First-principles data

Crystal, System, Theory, Remark, Infrared band strength per cell for out-of-plane polarisation [km/mol]
adsorbate-free Si(100) with tilted dimers in a p(2×2) arrangement, "band of the torsion of CH3 bonded to N (one mode per cell) at the reacting site after the step Hf(NEtMe)4 → Hf(NEtMe)3* + NEtMe*, 1.2 nm² supercell", GGA-PBEsol, not checked against measurements; the product may have lower forms, 0.1